HSE06-D3(BJ)//r2SCAN+rVV10 predicts that the ligand transfer F* + TiBr4 → Br* + TiFBr3, which hands Br to a top Si atom (originally bonded to 3 O and 1 F) on (101) surface of α-cristobalite SiO₂ with 4.9 F/nm² (1.63 nm² slab cell) (remark: not checked against measurements) has an adsorption energy before reaction (negative if bound) of -0.50 eV, a reaction energy (from the separated reactants to the separated products) of 0.37 eV, a reaction energy (from the separated reactants to the adsorbed products, before desorption) of -0.22 eV and a desorption energy of the gaseous product of 0.59 eV. HSE06-D3(BJ)//r2SCAN+rVV10 predicts that the reaction SiH3Cl(g) → SiH3* + Cl* (dissociative adsorption) at the two atoms of one dimer (bare Ge and bare Ge) on otherwise Cl-covered Ge(001)-2×1 (2.56 nm² cell) (remark: not checked against measurements) has an adsorption energy before reaction (negative if bound) of -0.83 eV and a reaction energy (from the separated reactants to the product) of -1.69 eV. HSE06-D3(BJ)//r2SCAN+rVV10 gives the etch step (*Si)SiH2F + H(g) → *Si• + SiH3F(g) (H• breaking the last Si-Si back bond) on (111)-oriented silicon in which every top surface atom carries one H atom (A_cell = 1.15 nm²) (remark: not checked against measurements) an adsorption energy before reaction (negative if bound) of -0.02 eV, a reaction energy (from the separated reactants to the separated products) of -0.85 eV, a reaction energy (from the separated reactants to the adsorbed products, before desorption) of -1.15 eV and a desorption energy of the gaseous product of 0.30 eV. HSE06-D3(BJ)//r2SCAN+rVV10 with a CCSD(T) cluster correction gives the etch step (*N)2(*NH)SiH + H2O(g) → (*N)(*NH)SiH(OH) + *NH (H2O breaking the Si-N back bond (to *N)) on β-Si₃N₄(0001) with surface Si-H and NH densities of 6.0 and 6.0 nm⁻² (A_cell = 1.50 nm²) (remark: not checked against measurements) an adsorption energy before reaction (negative if bound) of -0.35 eV and a reaction energy (from the separated reactants to the product) of 0.66 eV. r2SCAN+rVV10 predicts that the reaction N2H4(g) → NH2* + NH2* (dissociative adsorption; NH2 goes to the N atom and NH2 to the In atom) at two bonded surface atoms (bare In and bare N) on InN(112̄0) clean surface (in-plane supercell area 1.40 nm²) (remark: not checked against measurements) has an adsorption energy before reaction (negative if bound) of -2.06 eV and a reaction energy (from the separated reactants to the product) of -1.69 eV. RPBE//r2SCAN+rVV10 gives the reaction AsH2C(CH3)3(g) → AsHC(CH3)3* + H* (dissociative adsorption; AsHC(CH3)3 goes to the Ga atom and H to the Sb atom) at two bonded surface atoms (bare Ga and bare Sb) on GaSb(110) clean surface (in-plane supercell area 1.58 nm²) (remark: not checked against measurements) an adsorption energy before reaction (negative if bound) of -0.05 eV and a reaction energy (from the separated reactants to the product) of 0.22 eV. HSE06-D3(BJ)//r2SCAN+rVV10 predicts that the etch step *Ga + *AsH2 + HBr(g) → *Ga-Br + AsH3(g) (HBr turning AsH2 into AsH3; once the site has reacted with 2 HBr) on bare GaAs(110) (1.35 nm² cell) (remark: not checked against measurements) has an adsorption energy before reaction (negative if bound) of -0.75 eV, a reaction energy (from the separated reactants to the separated products) of -0.09 eV, a reaction energy (from the separated reactants to the separated products, at the best site found) of -0.54 eV and a reaction energy (from the separated reactants to the adsorbed products, before desorption) of -1.31 eV.